Computed values

[r2SCAN meta-GGA] LaCoGe (P4/nmm): density = 7.08 g/cm³, energy above competing phases = 37 meV/atom, cohesive energy = 4.78 eV/atom, states at Fermi level = 0.44 per eV per atom